compound, space group, functional, energy of mixing from TiSi2 and TiAl2 in the Cmcm structure [meV/atom]
Ti2Al3Si (titanium aluminum silicide), "Pm, monoclinic", MACE-MPA-0 (machine-learned potential), 27.95